[r2SCAN+D3(BJ)] monoclinic C3H3BrN2S3 [P21/m]: volume = 16.3 Å³ per atom